Calculated properties

- RhTe [P63/mmc]: vdW-DF-cx net spin moment 0.00 μ_B/atom
- CuNbO3 [R3c]: at 0 K, r2SCAN max. clamped EO coefficient r_ij 107.31 pm/V, clamped Pockels figure of merit n³r maximised over direction 3249.7 pm/V, maximum clamped EO figure of merit n³r/ε_r (ε_r in the field direction) 28.70 pm/V
- BiPb₂AsF₄ [P3m1, #156]: HSE06 hybrid DFT calculated energy gap 1.37 eV
- PtPdS₂ [P4₂/m, #84], temperature: 300: Boltzmann equation in r2SCAN average κ_L (r2SCAN, 300 K) 22.7 W/(m·K), lattice contribution to the thermal conductivity along the least conducting axis at 300 K, calculated by solving the BTE with the r²SCAN functional 22.46 W/(m·K), κ_L anisotropy (max/min) at 300 K from the r²SCAN phonon BTE 1.03, mean ratio of phonon line width to phonon frequency at 300 K (DFT-BTE, r2SCAN) 0.20 %, coherence fraction κ_C/(κ_P + κ_C) at 300 K from r2SCAN BTE calculations 0.00 %
- Sr2Br3F13 [P-1]: PBE0 static relative permittivity 5.7
- Cr₂Mg₆S₉ [P3̄1m, #162]: r2SCAN meta-GGA shear modulus 53 GPa, modulus of elasticity 130 GPa
- Ag6Ge4Si6P12S [I-43m]: r2SCAN meta-GGA net spin moment 0.00 μ_B/atom
- ScMgB4 [P6/mmm], spin-orbit: if heavy: phonons alone in r2SCAN, at 300 K electron-phonon resistivity ρ_e-ph at T = 300 K 10.95 uOhm cm, electron λ_mfp (300 K, r2SCAN, any SOC correction applied) 16.2 nm
- MoBaO₂F [P4/mmm, #123]: r2SCAN+U net spin moment 0.00 μ_B/atom
- TaLiCs₂O₄ [Pca2₁, #29]: r2SCANh high-frequency dielectric constant ε_∞ 2.91, min. optical phonon freq. (Γ point) -12 1/cm, highest optical phonon frequency for q → 0 including the nonanalytic term 867 1/cm
- Ga₂ZnIrRhRuGe₂ [Pnn2, #34]: r2SCAN meta-GGA ρ 10.37 g cm⁻³, formation energy ΔE_cp relative to the most competing phases 54 meV atom⁻¹, cohesive energy of the solid 4.63 eV/atom, density of states at the Fermi level 0.03 per eV per atom
- AuNi₂Sc₃SiSb₂ [P3m1, #156]: r2SCAN with the gap of HSE06, with independent particles k (film, λ = 365 nm) 2.41, index of refraction of the film at 365 nm 3.39
- MgZrNi4 [F-43m]: r2SCAN meta-GGA hyperbolic bandwidth 0.00 eV, CIELAB chroma 6, color coordinate L* 78, redness (a*) 6, yellowness (b*) 1, smallest principal plasma frequency ħω_p 2.81 eV
- Zn₂Mg₃Sr [P6/mmm, #191]: r2SCAN meta-GGA compression modulus 40 GPa
- Cr₂Ti₃Ge₃ [P6₃/mcm, #193]: r2SCAN meta-GGA blueshift of the highest-frequency Raman-active mode under 1% linear compression 12.9 1/cm
- Mg₄LuKS₆ [R3̄m, #166], temperature: 300: HSE06 hybrid DFT κ_L along c at 300 K (HSE06, phonon BTE) 1.97 W/(m·K)
- indium nitride (InN) [P6₃mc, #186], (101̄0)-oriented surface: r2SCAN meta-GGA surface energy σ 1.78 J/m^2
- BaWO3F2 [P21]: HSE06 hybrid DFT net spin moment 0.00 μ_B/atom
- EuPdIn2 [Cmcm]: r2SCAN meta-GGA E_f -0.72 eV/atom
- VK₃O₃ [C2/m, #12]: r2SCAN+U E_f -1.88 eV/atom
- YCoGe [P4/nmm]: r2SCAN meta-GGA maximum local magnetic moment 1.40 μ_B, saturation magnetization 0.00 T, abs((N_↑ − N_↓)/(N_↑ + N_↓)) at E_F 0.00 %, energy of the lowest non-ferromagnetic order relative to the ferromagnetic state -39 meV per magnetic atom
- Ta₂SiO₆ [P4₂/mnm, #136]: r2SCAN meta-GGA E_f -2.86 eV/atom
- RuNbB(2 1 1) surface [Pmma, #51]: r2SCAN meta-GGA surface energy σ 3.00 J/m^2
- ordered In₀.₅Ga₀.₅P [Pmc2₁, #26]: r2SCAN+rVV10 shear modulus 43 GPa, modulus of elasticity 109 GPa